DFT results

tetragonal Ga2SiTe in I-42d, tetragonal
functional: HSE06
calculated Eg^dir: 1.580 eV